tetradymite-type Sb2Te2Se (R-3m), temperature: 600, doping: 20
functional: r²SCAN
two-signed S(600 K): 0 μV/K
thermoelectric power factor (PF) along the most favourable axis divided by that of an untextured polycrystal, for electrons: 1.16

TiSe3 (P2_1/m, monoclinic), temperature: 600, doping: 21
functional: r²SCAN
two-signed S(600 K): 62 μV/K